Calculated properties

Calculations on the (110) monoclinic La₂NSeF surface [No. 12] (film thickness 11.4 Å) with HISS yield a calculated VBM–CBM gap of 3.32 eV. Calculations on the (100) surface of YCuBC [P4/nmm] (5.3 Å film) with DFT (LDA) (remark: doubtful: it includes the strain energy of another functional's geometry) yield an E_surf of 2.27 J m⁻².